DFT results

* C interstitial at the asymmetric Σ75 (3 -4 0)/(2 -11 10) GB (θ = 52.2°) in CsCl-structured RuAl, rank 1 among 125 sites, lowest MLIP energy first, solute density 0.75 nm⁻²: DFT-r2SCAN shortest C-Ru distance 2.02 Å, Voronoi volume of the C solute 10.0 Å³
* C at the symmetric (10-11)[1-210] tilt GB in Ru (hcp), at interstitial sites, 2.53 atoms nm⁻² of solute: DFT-r2SCAN shortest C-Ru distance 1.94 Å, Bader charge of the C solute -0.81 e, expansion normal to the boundary, relative to the clean one 0.12 Å